{"compound": "NaNiPO4·3H2O", "space_group": "P3", "method": "r2SCAN+U+rVV10", "density [g/cm³]": 2.91}
{"compound": "EuMgHF3", "space_group": "Cmc21", "method": "r2SCAN", "density [g/cm³]": 5.01, "energy above competing phases [meV/atom]": 45, "cohesive energy [eV/atom]": 4.54}
{"compound": "rhombohedral Fe2Co3", "space_group": "R-3m, no. 166", "method": "r2SCAN", "energy of formation [eV per atom]": -0.15}
{"compound": "cubic Pd9Te8", "space_group": "Fm-3m, no. 225", "method": "PBE", "energy of formation [eV per atom]": -0.27}